DFT results

formula  symmetry  case  method  result
orthorhombic intermetallic EuIn$_2$  #74  -  MACE-MPA-0 (machine-learned potential)  shear modulus (Hill average) 21.07 GPa; Young's modulus (Hill average) 53.23 GPa; highest zone-centre vibration of the computed cell 141.3 cm⁻¹; Poisson's ratio (Hill average) 0.263; longitudinal speed of sound in a polycrystal 2.986 km/s; transverse speed of sound in a polycrystal 1.693 km/s
rhombohedral CsICl$_6$  #148  -1.5% equibiaxial strain in (0001)  PET-MAD-S 1.6 (machine-learned potential)  energy relative to the unstrained cell 0.885 meV/atom; mean in-plane stress, positive in tension -0.316 GPa
trigonal scandium titanium nitride Sc$_2$TiN$_3$  #164  -  MACE-MPA-0 (machine-learned potential)  formation energy -1.9 eV/atom
tetragonal NiCuAsO  #129  in the PdCuAsO lattice  PBEsol+DMFT  largest lasting moment of a d shell in the paramagnet 0.446 μB; largest instantaneous moment of a d shell 1.046 μB; mass enhancement of the quasiparticles 2.184
triclinic SrAg$_2$SiS$_3$Se  #1  -  DFT-LDA  electron effective mass 0.23 m_e
orthorhombic intermetallic Fr$_3$RbAu$_4$  #47  -  HSE  calculated smallest direct gap 1.037 eV; hole mass (harmonic mean over directions) 0.223 m_e
Pt7Ni2  P-31m  no spin  DFT-LDA  density of states within about 0.4 eV of the Fermi level 1.722 states/eV per atom
rhombohedral gadolinium sodium sulfide GdNaS$_2$  #166  -  r²SCAN  largest spin moment on one atom 6.767 μB
tetragonal gadolinium nickel oxide GdNiO$_2$  #123  pressurized to 4 GPa  GGA-PBEsol  density of states within about 0.2 eV of the Fermi level 0.351 states/eV per atom; mean Fermi velocity 4.406 10⁵ m/s; spin polarisation near the Fermi level -7.01 %; largest spin moment on one atom 6.848 μB
CrHfF6  I4/mmm  spins alternating (101) planes  PBEsol+U  calculated band gap 2.7 eV
tetragonal intermetallic CoMn  #123  -  GGA-PBEsol  magnetic moment 0.0 μB/atom
hexagonal Cd$_3$S$_2$Se  #186  -  GGA-PBEsol  volume 26 Å³/atom